Calculated properties

Task: estimate the r²SCAN result for TlZn₄Sb₃O₁₂ (R3).
Answer: bulk elastic modulus 131 GPa

Q: What does r²SCAN give for Y₃Co₃In (Cmcm)?
A: The N(E_F) is 0.64 per eV per atom.

Q: What does r²SCAN give for MnPd₃Pt₂ (Cmmm)?
A: The average QTAIM charge of Mn is 1.05 e, the average QTAIM charge of Pd is -0.09 e and the average QTAIM charge of Pt is -0.38 e.

Task: estimate the r²SCAN result for Hf₂CuAu (P4mm).
Answer: elastic constant C11 196 GPa, elastic constant C12 107 GPa, elastic constant C13 120 GPa, elastic constant C33 211 GPa, elastic constant C44 72.8 GPa and elastic constant C66 84.8 GPa

Q: What does r²SCAN give for BaAgIn₂Ge (Imm2)?
A: The n(In 5p) per atom summed over filled states is 2.3, the occupied In 5p band center relative to the Fermi level is -3.03 eV, the n(Ge 4s) per atom summed over filled states is 1.5, the occupied Ge 4s band center relative to the Fermi level is -8.53 eV, the n(Ge 4p) per atom summed over filled states is 3.3 and the occupied Ge 4p band center relative to the Fermi level is -2.62 eV.

Task: estimate the r2SCAN shifted to the HSE06 gap result for YHPo (P6̄m2).
Answer: calculated energy difference ΔE (absorption onset minus band gap) 0.17 eV, direct absorption edge (α = 10 μm⁻¹) 2.77 eV, linear absorption coefficient (direct transitions, 589 nm) 0.00 per μm and ideal solar cell efficiency η (thickness L = 0.5 μm, direct absorption) 16.8 %

Task: estimate the r²SCAN result for TmPdAs (Pnma).
Answer: n(Tm 5d) per atom summed over filled states 2.1, n(Pd 4d) per atom summed over filled states 9.2, occupied Pd 4d band center relative to the Fermi level -3.65 eV, n(As 4s) per atom summed over filled states 1.5, occupied As 4s band center relative to the Fermi level -12.16 eV and n(As 4p) per atom summed over filled states 3.8

Q: What does r²SCAN give for ScHf2Co3 (P-3m1)?
A: The N(E_F) is 0.40 per eV per atom.

Task: estimate the r²SCAN result for Li₂AgTcF₈ (Cmmm).
Answer: average QTAIM charge of Li 0.93 e, average QTAIM charge of Ag 1.24 e, average QTAIM charge of Tc 2.46 e and average QTAIM charge of F -0.69 e

Task: estimate the r2SCAN with spin–orbit coupling result for C11H13N5NiOS4 (P21).
Answer: spin splitting of the valence band 10 meV, spin-splitting parameter α of the valence band 0.09 eV Å and conduction-band spin splitting 0.00 meV

Task: estimate the r²SCAN result for HfTaNiP (P2₁/m).
Answer: n(Hf 5d) per atom summed over filled states 3.2, occupied Hf 5d band center relative to the Fermi level -2.59 eV, n(Ta 5d) per atom summed over filled states 4.1, occupied Ta 5d band center relative to the Fermi level -2.55 eV, n(Ni 3d) per atom summed over filled states 8.7 and occupied Ni 3d band center relative to the Fermi level -2.65 eV

Task: estimate the r²SCAN result for BaGa2As2O7 (R32).
Answer: m* of holes parallel to the (001) plane 11 m0 and m_h* along c 2.2 m0

Task: estimate the r2SCAN+rVV10 shifted to the HSE06 gap result for AgSbSCl₂ (Cmcm).
Answer: long-wavelength limit of the optical refractive index n_∞ 2.53, high-frequency dielectric constant 6.41, n at 589 nm 2.76, long-wavelength birefringence 0.094, Δn(589 nm) 0.115 and direct absorption edge (α = 1 μm⁻¹) 2.35 eV

Q: What does r²SCAN give for Ni₃Ge (Pmmn)?
A: The N(E_F) is 0.57 per eV per atom.

Task: estimate the r²SCAN result for SrAg₆O₄ (Pnna).
Answer: E above hull 2 meV atom⁻¹, crystal binding energy relative to isolated atoms 3.47 eV/atom and calculated density 7.33 g/cm^3

Q: What does r2SCAN+rVV10 give for C₁₆H₂₀FeN₁₄S₂ (P1̄)?
A: The elastic constant C44 is 14.2 GPa, the elastic constant C55 is 15.3 GPa, the elastic constant C66 is 7.6 GPa, the elastic constant C14 is 2.2 GPa, the elastic constant C15 is 1.2 GPa and the elastic constant C16 is -2.0 GPa.